{"compound": "WMoS4", "system": "sheet", "method": "hybrid DFT (HSE06)", "computed smallest direct gap [eV]": 2.229}